At the PET-OMAD-S (machine-learned potential) level, rhombohedral Mg12As6BiP (space group R-3m) shows a K0 of 48 GPa.

According to PET-OMat-S (machine-learned potential), trigonal Ga6As2PSb3 (space group P31m) has a K0 of 51 GPa.

According to r2SCAN+D3(BJ), Hf3SSe5 (space group Cm) has a K0 of 35 GPa.

According to PBEsol+D3, CdHg4Te5 (space group I-4m2) has a K0 of 49 GPa.

At the GFN1-xTB (tight binding) level, orthorhombic WMo2VS8 (tungsten molybdenum vanadium sulfide) (space group Pmm2) (remark: doubtful: it relaxed to a cell whose proportions differ from the given one's by over 8%) shows a K0 of 51 GPa.

According to r2SCAN, SnGe2Si9 (space group Cm) has a K0 of 86 GPa.

At the PET-OMAD-S (machine-learned potential) level, orthorhombic LiLaCdP2 (lithium lanthanum cadmium phosphide) (space group Pmmm) shows a K0 of 65 GPa.

At the PBE level, monoclinic MgBe3O4 (magnesium beryllium oxide) (space group Cm) shows a K0 of 171 GPa.

According to LDA, monoclinic Sb4SeTe5 (space group C2/m) has a K0 of 44 GPa.

According to MACE-MPA-0 (machine-learned potential), orthorhombic CaMgTi4O8 (calcium magnesium titanium oxide) (space group Amm2) has a K0 of 188 GPa.

According to PET-OMat-S+D3(BJ) (machine-learned potential), rhombohedral BiYSSe2 (space group R3m) has a K0 of 31 GPa.

At the EAM (force field) level, TiMo2WFe8 (space group P3m1) shows a K0 of 211 GPa.